DFT results

formula, space group, functional, remark, energy relative to the composition-weighted average of CoSi and CoAl in their Pm-3m forms [meV atom⁻¹]
Co₄Al₃Si, "Im-3m, #229", PBEsol+SOC, doubtful: it includes the strain energy of another functional's geometry, -32.11